First-principles data

Task: estimate the r2SCAN ΔSCF on r2SCAN+rVV10 geometries result for a surface O atom (bonded to 3 Zr, and to Mo of the adsorbate; 0.8 Å below the adsorbate-free surface's top heavy atom) beside intact adsorbed MoO2Cl2 on hydroxylated monoclinic ZrO2(-111), with 4.5 bridging OH per nm² (coverage 0.75 per nm²) (remark: its lab check passed, but had no case like this; a bond of the surface opens).
Answer: core-level O 1s binding energy (from the vacuum level of the adsorbate-free surface, calibrated to one measured line) 535.23 eV, core-level O 1s binding-energy shift (relative to the substrate's own line) 0.57 eV, initial-state part of the O 1s shift (relative to the substrate's own line) 0.71 eV and final-state (screening) part of the O 1s shift (relative to the substrate's own line) -0.14 eV

Task: estimate the RPBE + defect scattering theory result for cobalt substituting for aluminum in RhAl (Pm-3m, cubic) (remark: not checked against measurements; may not be converged with the cell's size; the functionals differ widely).
Answer: residual resistivity in the dilute limit 9.66 μΩ cm per at.%

Q: What does r2SCAN with semicore states give for an O atom (bonded to 1 In, 1 Ga and 1 Zn at 1.81 to 2.19 Å) in In-Ga-Zn oxide (amorphous, 5:1:6 metal atomic ratio) (pristine structure from quench run 1) (remark: such values missed their lab check; a learned potential made the glass)?
A: The quadrupole coupling C_Q of ¹⁷O is 4.96 MHz.

Task: estimate the HSE06 + Boltzmann transport with a constant relaxation time result for La3In4Ge (I4/mcm) (r2SCAN structure) (remark: the same calculation in r2SCAN missed its lab check on Hall coefficients for a constant mean free path; the mean Hall coefficient's sign depends on the scattering that is assumed).
Answer: ordinary weak-field Hall coefficient at 295 K (negative if electron-like) (field along a) -6.84 ×10⁻¹⁰ m³/C, ordinary weak-field Hall coefficient at 295 K (negative if electron-like) (field along c) 4.12 ×10⁻¹⁰ m³/C and ordinary weak-field Hall coefficient at 295 K (negative if electron-like) (averaged over directions) -3.19 ×10⁻¹⁰ m³/C